Simulation summary

Calculations on SnCaSe2 (space group P4/mmm) with rVV10 yield a calculated band gap of 0.00 eV.